Compound, System, Theory, Remark, Result
an O vacancy near the interface of monoclinic HfO2(001) on amorphous SiO2, "0.8 Å into the monoclinic HfO2 from interface 2, at a site bonded to 2 Hf", r2SCAN, one site in one model; the same calculation in HSE06 missed its lab check, effective correlation energy U (charge +1) 0.62 eV; effective correlation energy U (charge 0) 1.10 eV
N_O in amorphous Ga-Zn oxide (Ga:Zn = 1:1), "at an O site originally bonded to Ga at 1.83 Å, Zn at 1.97 Å, Zn at 2.07 Å, Zn at 2.31 Å", HSE06, "a learned potential made the glass; not checked against measurements, and a related check on crystals missed; a single hole may be bound too weakly; one site in one model", effective correlation energy U 0.25 eV
dangling bond of Si3≡C• type near the SiO2 interface with both polar faces of 4H-SiC (model 4), "1.0 Å into the 4H-SiC from interface 2, the C face, (000-1), of 4H-SiC against SiO2", HSE06, one site in one model; this method failed its lab check, effective correlation energy U (charge 0) 1.87 eV
an interstitial O2 molecule in amorphous InGaZnO4 (cooled at 270 K/ps), "at a site beside a void where it rests at charge 0 as a triplet O2 molecule, with O bonded to no metal, and O bonded to In at 2.52 Å", HISS, "a learned potential made the glass; not checked against measurements, and a related check on crystals missed; one site in one model", effective correlation energy U 0.63 eV
O interstitial near the amorphous Al2O3/amorphous InGa3Zn2O8 interface, "1.2 Å into the amorphous Al2O3 from interface 2, bonded to 1 Ga + 1 O + 1 Zn at charge +2, bonded to 2 Al + 1 Zn at charge -2", HISS, one site in one model; includes a wider rearrangement of the stack; not converged with the cell's size; the same calculation in HSE06 missed its lab check, effective correlation energy U (charge -1) -1.14 eV
N occupying the oxygen site in amorphous 1:1:2 In-Ga-Zn oxide, mean over sites, HISS, "a learned potential made the glass; not checked against measurements, and a related check on crystals missed; a single hole may be bound too weakly", effective correlation energy U 0.30 eV
self-trapped holes (a peroxide at charge +2) in amorphous In-Zn oxide (In:Zn = 5:1), "on atoms within a few Å of an O site at the top of the valence band, originally bonded to Zn at 1.87 Å, Zn at 1.88 Å, In at 2.07 Å", HSE06, "a learned potential made the glass; not checked against measurements, and a related check on crystals missed; a single hole may be bound too weakly; one site in one model", effective correlation energy U -0.44 eV
Ga vacancy near the interface of Al2O3 on GaN(0001), "6.1 Å into the GaN from interface 1, the Ga face, (0001), of GaN against Al2O3, at a site bonded to 4 N", HISS, one site in one model; the same calculation in HSE06 missed its lab check, effective correlation energy U (charge -1) 0.48 eV
interstitial H near SiO2 on Si-strained Si0.75Ge0.25(110), "5.2 Å into the amorphous SiO2 from interface 2, bonded to 1 O at charge +1, bonded to 1 Si at charge -1", HISS, one site in one model; its depth differs with its charge; the same calculation in HSE06 missed its lab check, effective correlation energy U (charge 0) -1.14 eV
interstitial O in non-crystalline In-Ga oxide of metal ratio In:Ga = 1:1, "at a site where it rests at charge 0 as a peroxide ion, with O bonded to In at 2.19 Å, In at 2.24 Å, Ga at 2.33 Å, and O bonded to Ga at 1.87 Å, In at 2.36 Å", HSE06 (relaxed in HSE06), "a learned potential made the glass; not checked against measurements, and a related check on crystals missed; one site in one model", effective correlation energy U -0.26 eV
vacant Si site near the boundary between SiO2 and a Si(110) substrate, "2.9 Å into the Si from interface 1, at a site bonded to 4 Si", HSE06, one site in one model; a nearby site is lower; a lower state of another sort isn't counted; this method missed its lab check, effective correlation energy U (charge 0) 0.72 eV; effective correlation energy U (charge -1) 0.36 eV
N occupying the oxygen site in amorphous 3:2:1 In-Ga-Zn oxide, "at an O site originally bonded to Ga at 1.88 Å, Zn at 2.15 Å, In at 2.17 Å, Ga at 2.25 Å", HISS, "a learned potential made the glass; not checked against measurements, and a related check on crystals missed; a single hole may be bound too weakly; one site in one model", effective correlation energy U 0.42 eV
Si4O5N2/Si(001) interface, "Si dangling bond (backed by three Si, a model of the Pb1 centre) near the interface, 1.1 Å into the Si from interface 2", r2SCAN, one site in one model; the same calculation in HSE06 failed its lab check, effective correlation energy U (charge 0) 1.02 eV
an interstitial O2 molecule in amorphous In-Ga-Zn oxide (In:Ga:Zn = 2:1:2), "at a site beside a void where it rests at charge 0 as a triplet O2 molecule, with O bonded to In at 2.57 Å, and O bonded to no metal", HISS, "a learned potential made the glass; not checked against measurements, and a related check on crystals missed; one site in one model", effective correlation energy U 0.51 eV
near-interface O vacancy in Al2O3/Al0.25Ga0.75N(0001), "3.6 Å into the amorphous Al2O3 from interface 1, the Ga face, (0001), of Al0.25Ga0.75N against Al2O3, at a site bonded to 3 Al", r2SCAN, one site in one model; includes a wider rearrangement of the stack; not converged with the cell's size; a lower structure may be missing; the same calculation in HSE06 missed its lab check, effective correlation energy U (charge +1) 0.12 eV
an interstitial O2 molecule in amorphous In-Ga-Zn oxide (In:Ga:Zn = 2:3:1), "at a site beside a void where it rests at charge 0 as a triplet O2 molecule, with O bonded to no metal, and O bonded to no metal", DD-PBE0, "a learned potential made the glass; not checked against measurements, and a related check on crystals missed; one site in one model; includes a lasting rearrangement of the glass", effective correlation energy U -0.02 eV
an N vacancy near the interface of Si3N4 on the polar faces of Al0.25Ga0.75N, "1.8 Å into the amorphous Si3N4 from interface 2, the N face, (000-1), of Al0.25Ga0.75N against Si3N4, at a site bonded to 3 Si", TASK, one site in one model; the carrier is trapped on other atoms nearby; the same calculation in HSE06 missed its lab check, effective correlation energy U (charge +1) 1.57 eV; effective correlation energy U (charge 0) -1.93 eV
interstitial O in non-crystalline In-Ga oxide of metal ratio In:Ga = 1:2, "at a site where it rests at charge 0 as a peroxide ion, with O bonded to Ga at 1.82 Å, and O bonded to Ga at 1.81 Å, Ga at 2.22 Å", r2SCAN, "a learned potential made the glass; not checked against measurements, and a related check on crystals missed; a single hole may be bound too weakly; one site in one model; includes a lasting rearrangement of the glass; a lower form of another sort isn't counted; the holes would rather be in the valence band", effective correlation energy U -0.98 eV
N_O in amorphous In-Zn oxide (In:Zn = 2:1), "at an O site originally bonded to Zn at 1.87 Å, In at 2.04 Å, Zn at 2.05 Å", r2SCAN, "a learned potential made the glass; not checked against measurements, and a related check on crystals missed; a single hole may be bound too weakly; one site in one model; in a larger cell the conduction band may take its electrons", effective correlation energy U 0.44 eV
O vacancy near the amorphous Al2O3/amorphous In3GaZn2O8 interface, "2.0 Å into the amorphous Al2O3 from interface 1, at a site bonded to 2 Al + 1 In", TASK, one site in one model; a nearby site is lower; a lower state of another sort isn't counted; includes a wider rearrangement of the stack; not converged with the cell's size; a lower structure may be missing; the same calculation in HSE06 missed its lab check, effective correlation energy U (charge +1) -0.52 eV
interstitial O in non-crystalline In-Ga oxide of metal ratio In:Ga = 3:1, "at a site where it rests at charge 0 as a peroxide ion, with O bonded to In at 2.11 Å, In at 2.13 Å, and O bonded to In at 2.12 Å, Ga at 2.14 Å", HISS, "a learned potential made the glass; not checked against measurements, and a related check on crystals missed; a single hole may be bound too weakly; one site in one model; includes a lasting rearrangement of the glass", effective correlation energy U -1.54 eV
N on O's site in amorphous In-Ga-Zn oxide (In:Ga:Zn = 2:1:1), "at an O site originally bonded to Zn at 1.92 Å, Zn at 2.02 Å, In at 2.09 Å, In at 2.15 Å", HISS, "a learned potential made the glass; not checked against measurements, and a related check on crystals missed; a single hole may be bound too weakly; one site in one model", effective correlation energy U -0.59 eV
V_N near the interface of coherently strained Al0.25Ga0.75N on GaN(0001), "6.2 Å into the GaN from interface 2, the N face, (000-1), of GaN against Al0.25Ga0.75N, at a site bonded to 4 Ga", r2SCAN, one site in one model; the same calculation in HSE06 missed its lab check, effective correlation energy U (charge +2) -0.03 eV; effective correlation energy U (charge +1) 2.55 eV; effective correlation energy U (charge 0) 0.15 eV
an N vacancy near the interface of SiO2 on GaN(1-100), "0.6 Å into the GaN from interface 2, at a site bonded to 3 Ga + 1 Si", HSE06, one site in one model; the defect moves or rebonds away from this site; includes a wider rearrangement of the stack; not converged with the cell's size; this method missed its lab check, effective correlation energy U (charge +2) -0.59 eV; effective correlation energy U (charge +1) 2.16 eV
O vacancy close to the Ge(001)/GeO2 interface, "2.5 Å into the amorphous GeO2 from interface 2, at a site bonded to 2 Ge", r2SCAN, one site in one model; not converged with the cell's size; the same calculation in HSE06 missed its lab check, effective correlation energy U (charge +1) 0.22 eV; effective correlation energy U (charge 0) 1.76 eV
single O2 molecule in an interstitial position in amorphous Ga2O3, mean over sites beside voids, HSE06, "a learned potential made the glass; not checked against measurements, and a related check on crystals missed", effective correlation energy U -0.26 eV
N on O's site in amorphous In-Ga-Zn oxide (In:Ga:Zn = 4:1:1), "at an O site originally bonded to Ga at 1.82 Å, In at 2.11 Å, In at 2.17 Å", HISS, "a learned potential made the glass; not checked against measurements, and a related check on crystals missed; a single hole may be bound too weakly; one site in one model", effective correlation energy U 0.84 eV
interstitial O in non-crystalline In-Zn oxide of metal ratio In:Zn = 1:3, "at a site where it rests at charge 0 as a peroxide ion, with O bonded to Zn at 2.00 Å, Zn at 2.08 Å, Zn at 2.22 Å, and O bonded to Zn at 2.04 Å, In at 2.13 Å, Zn at 2.13 Å", HSE06, "a learned potential made the glass; not checked against measurements, and a related check on crystals missed; a single hole may be bound too weakly; one site in one model; a lower form of another sort isn't counted", effective correlation energy U -0.48 eV
N occupying the oxygen site in amorphous 2:1:3 In-Ga-Zn oxide, "at an O site originally bonded to Ga at 1.89 Å, In at 2.09 Å, In at 2.19 Å", r2SCAN, "a learned potential made the glass; not checked against measurements, and a related check on crystals missed; a single hole may be bound too weakly; one site in one model; may include the glass's own relaxation", effective correlation energy U 0.18 eV
interstitial O in amorphous In-Ga-Zn oxide (In:Ga:Zn = 1:2:1), "at a site where it rests at charge 0 as a peroxide ion, with O bonded to Ga at 1.97 Å, Zn at 2.06 Å, and O bonded to In at 2.15 Å, In at 2.16 Å", HSE06, "a learned potential made the glass; not checked against measurements, and a related check on crystals missed; a single hole may be bound too weakly; one site in one model", effective correlation energy U -1.43 eV
N_O in amorphous Ga-Zn oxide (Ga:Zn = 5:1), "at an O site originally bonded to Ga at 1.81 Å, Ga at 1.87 Å, Ga at 1.96 Å", HSE06, "a learned potential made the glass; not checked against measurements, and a related check on crystals missed; a single hole may be bound too weakly; one site in one model", effective correlation energy U -0.02 eV
N_O in amorphous In-Ga oxide (In:Ga = 2:1), "at an O site originally bonded to Ga at 1.85 Å, In at 2.07 Å, In at 2.11 Å", HSE06 (relaxed in HSE06), "a learned potential made the glass; not checked against measurements, and a related check on crystals missed; one site in one model; may include the glass's own relaxation", effective correlation energy U 0.64 eV